Simulation summary

With r2SCAN+D3(BJ), we obtain for Hf2ZrTiO8 in No. 21 (remark: doubtful) a mh* (harmonic average over directions) of 2.840 m₀.